1. monoclinic Hf8C2N3 (No. 12): r2SCAN meta-GGA shear modulus 112 GPa, elastic modulus 283 GPa
2. B16As8P7N (I-4): an optimally tuned hybrid (PBE-based) tuned SR EXX fraction 25.6 %, spread of the WF selected for tuning 2.95 Å²
3. tetragonal GdNi9In2 (No. 127), (100)-oriented surface: r2SCAN meta-GGA surface energy 1.85 J/m²
4. Cu2Ge3O8 (C2/m): r2SCAN+rVV10 shear modulus 80 GPa, elastic modulus 206 GPa